reaction Ru(CH2CHCHCH2)(PhEt)* + O* → Ru(CH2CHCHCH)(PhEt)* + OH* on Ru(10-11), PhEt: ethylbenzene
functional: harmonic transition-state theory on r2SCAN+rVV10//rev-vdW-DF2
remark: the same calculation in rev-vdW-DF2 missed its lab check on barriers; an adsorbate's ring lies on the surface, and has nearly left its metal
log10 k_fwd (s⁻¹ per site, unit coverages) at 200 °C: -3.2
log10 k_fwd (s⁻¹ per site, unit coverages) at 300 °C: -0.3
log10 k_fwd (s⁻¹ per site, unit coverages) at 400 °C: 1.8

loss of a C atom from CCHCCCHCHCC* to the Rh(100) surface, leaving CHCCCHCHCC* + C*
functional: harmonic transition-state theory on rev-vdW-DF2
remark: this method missed its lab check on barriers; close to its periodic image, so may depend on the cell's size
base-10 logarithm of the forward reaction rate constant in s⁻¹ at 200 °C: 2.4
base-10 logarithm of the forward reaction rate constant in s⁻¹ at 300 °C: 4.2
base-10 logarithm of the forward reaction rate constant in s⁻¹ at 400 °C: 5.4
common logarithm of the rate constant of the back reaction in s⁻¹ per site, at 300 °C and unit coverages: -1.1

decomposition of surface-bound MoO₂Br₂ to surface-bound MoOBr₂ and O on Mo(110) with 10.7 coadsorbed Si atoms per nm², 1.12 nm² cell
functional: harmonic transition-state theory on r2SCAN+rVV10//rev-vdW-DF2
remark: the same calculation in rev-vdW-DF2 missed its lab check on clean surfaces' barriers; an adsorbed state may be short-lived; may be too fast, as any rise to the separated fragments isn't counted
base-10 logarithm of the forward reaction rate constant in s⁻¹ at 200 °C: 3.5
base-10 logarithm of the forward reaction rate constant in s⁻¹ at 300 °C: 5.2
base-10 logarithm of the forward reaction rate constant in s⁻¹ at 400 °C: 6.3

conversion of Al(C₂H₅)* + H* to Al* + C₂H₆* over Ni₂Al₃(10-11) with Al termination
functional: harmonic transition-state theory on RPBE//rev-vdW-DF2
log10 k_fwd (s⁻¹ per site, unit coverages) at 200 °C: -5.1
log10 k_fwd (s⁻¹ per site, unit coverages) at 300 °C: -1.9
log10 k_fwd (s⁻¹ per site, unit coverages) at 400 °C: 0.3
common logarithm of the rate constant of the back reaction in s⁻¹ per site, at 300 °C and unit coverages: -1.3

the reaction acac* + HI* → Hacac* + I* on Cu(111), Hacac: acetylacetone (enol), acac: acetylacetonate
functional: harmonic transition-state theory on r2SCAN+rVV10//rev-vdW-DF2
remark: the same calculation in rev-vdW-DF2 missed its lab check on barriers; no saddle, as the path falls straight to the products
log10 k_fwd (s⁻¹ per site, unit coverages) at 200 °C: 13.0
log10 k_fwd (s⁻¹ per site, unit coverages) at 300 °C: 13.1
log10 k_fwd (s⁻¹ per site, unit coverages) at 400 °C: 12.8
common logarithm of the rate constant of the back reaction in s⁻¹ per site, at 300 °C and unit coverages: 0.2

the reaction CHCHCCHO* → CHCHCCO* + H* on Ir(100)
functional: harmonic transition-state theory on optB88-vdW//rev-vdW-DF2
remark: the same calculation in rev-vdW-DF2 missed its lab check on barriers
base-10 logarithm of the forward reaction rate constant in s⁻¹ at 200 °C: 8.0
base-10 logarithm of the forward reaction rate constant in s⁻¹ at 300 °C: 9.1
base-10 logarithm of the forward reaction rate constant in s⁻¹ at 400 °C: 9.9
common logarithm of the rate constant of the back reaction in s⁻¹ per site, at 300 °C and unit coverages: 7.8

elementary step AlH₂I* → AlH₂* + I* on D0₂₃-type ZrAl₃(110) with Al termination
functional: harmonic transition-state theory on r2SCAN+rVV10//rev-vdW-DF2
remark: the same calculation in rev-vdW-DF2 missed its lab check on barriers
base-10 logarithm of the forward reaction rate constant in s⁻¹ at 200 °C: 10.9
base-10 logarithm of the forward reaction rate constant in s⁻¹ at 300 °C: 11.3
base-10 logarithm of the forward reaction rate constant in s⁻¹ at 400 °C: 11.5
common logarithm of the rate constant of the back reaction in s⁻¹ per site, at 300 °C and unit coverages: 11.2
log10 of the probability of reaction per surface impingement from the gas at 300 °C: 0.0

reaction Al(dmap)Cl* → Al(dmap)* + Cl* on Al-terminated NiAl(100), dmap: 1-dimethylamino-2-propoxide
functional: harmonic transition-state theory on RPBE//rev-vdW-DF2
base-10 logarithm of the forward reaction rate constant in s⁻¹ at 200 °C: 12.1
base-10 logarithm of the forward reaction rate constant in s⁻¹ at 300 °C: 12.3
base-10 logarithm of the forward reaction rate constant in s⁻¹ at 400 °C: 12.3
common logarithm of the rate constant of the back reaction in s⁻¹ per site, at 300 °C and unit coverages: 9.3

TaCl₅* → TaCl₄* + Cl* on the Si-terminated TaSi₂(10-12) surface with 6.5 CH₃/nm² preadsorbed, 1.53 nm² cell
functional: harmonic transition-state theory on rev-vdW-DF2
remark: this method missed its lab check on clean surfaces' barriers; the surface itself rearranges; the layer rearranges into a higher form than its reference, and a lower one may exist; getting through the layer probably has a higher barrier; no saddle, and the path may rise further; may be too fast, as any rise to the separated fragments isn't counted
base-10 logarithm of the forward reaction rate constant in s⁻¹ at 200 °C: 2.9
base-10 logarithm of the forward reaction rate constant in s⁻¹ at 300 °C: 4.1
base-10 logarithm of the forward reaction rate constant in s⁻¹ at 400 °C: 5.0
decadic logarithm of the reactive sticking coefficient at 300 °C in the absence of blocking by the layer: -7.4

reaction Cu(P(CH3)3)(Cp)* → Cu(P(CH3)3)* + (Cp)* on Al-terminated θ-CuAl2(001) precovered with 21.9 Cu per nm², 1.83 nm² cell
functional: harmonic transition-state theory on rev-vdW-DF2
remark: this method missed its lab check on clean surfaces' barriers; an adsorbate's ring lies on the surface, and has nearly left its metal; it may split as it lands; the layer has a lower arrangement that the search missed; the saddle has no imaginary mode on a rigid slab; the layer is metastable; may be too fast, as any rise to the separated fragments isn't counted
base-10 logarithm of the forward reaction rate constant in s⁻¹ at 200 °C: 12.2
base-10 logarithm of the forward reaction rate constant in s⁻¹ at 300 °C: 12.2
base-10 logarithm of the forward reaction rate constant in s⁻¹ at 400 °C: 12.3

Hf(NH)F(ads) → HfNF(ads) + H(ads) on HfN(100) with mixed Hf/N termination
functional: harmonic transition-state theory on rev-vdW-DF2
remark: this method missed its lab check on barriers; the barrier may be too low, as DFT didn't follow the whole path
base-10 logarithm of the forward reaction rate constant in s⁻¹ at 200 °C: 1.3
base-10 logarithm of the forward reaction rate constant in s⁻¹ at 300 °C: 3.3
base-10 logarithm of the forward reaction rate constant in s⁻¹ at 400 °C: 4.7
common logarithm of the rate constant of the back reaction in s⁻¹ per site, at 300 °C and unit coverages: 6.3

elementary step CH₃NC(CH₂)NCH₃* → CH₃NCNCH₃* + CH₂* over the Si termination of CoSi₂(111) in the presence of preadsorbed chlorine (5.4 atoms/nm²), 1.12 nm² cell
functional: harmonic transition-state theory on optB88-vdW//rev-vdW-DF2
remark: the same calculation in rev-vdW-DF2 missed its lab check on clean surfaces' barriers; the surface itself rearranges; the layer rearranges into a lower form than its reference; the layer has a lower arrangement that the search missed; counts from the reactant's rearranged layer; the barrier may be too low, as DFT didn't follow the whole path
base-10 logarithm of the forward reaction rate constant in s⁻¹ at 200 °C: 3.5
base-10 logarithm of the forward reaction rate constant in s⁻¹ at 300 °C: 5.3
base-10 logarithm of the forward reaction rate constant in s⁻¹ at 400 °C: 6.6
common logarithm of the rate constant of the back reaction in s⁻¹ per site, at 300 °C and unit coverages: 4.6